Simulation summary

the mean of r²SCAN and BEEF-vdW run on oxygen on the (0001) face of zirconium finished: energy of adsorption of oxygen at 1/4 ML surface coverage = -6.03 eV, O adsorption energy (θ = 1/4 → 1/2 ML) = -5.86 eV, adsorption energy E_ads of the O added between 1/2 and 1 ML = -5.22 eV, perpendicular O–substrate stretch at θ = 1/4 ML = 422 cm⁻¹, energy change on swapping the surface and subsurface layers under oxygen = 0.00 eV per atom
DFT (r2SCAN) run on a (10-11) grain boundary in Ru with S for its tight atom finished: ΔE_seg per defect = -1.32 eV, boundary energy γ = -1.04 J m⁻², excess volume = 0.892 Å, RA product = 0.8739 fΩ m²
the mean of r²SCAN and BEEF-vdW run on chemisorbed oxygen on two monolayers of Ni on Co(0001) at +3% strain finished: energy of adsorption of oxygen at 1/4 ML surface coverage = -2.59 eV, O adsorption energy (θ = 1/4 → 1/2 ML) = -1.72 eV, adsorption energy E_ads of the O added between 1/2 and 1 ML = -0.309 eV, energy change on swapping the surface and subsurface layers under oxygen = 0.00 eV per atom
PET-MAD (a learned potential) run on a Σ13(510) grain boundary in Mo with its tight atom taken out, in a 2-fold cell finished: ΔE_seg per defect = -0.424 eV, boundary energy γ = 2.38 J m⁻², excess volume = 0.322 Å